Crystal; Symmetry; Method; Formation energy [eV/atom]
Ag3V3B; Fd-3m, no. 227; DFT-PBE; 0.25
FeZrSr2O6; Fm-3m, no. 225; DFT-r2SCAN; -2.90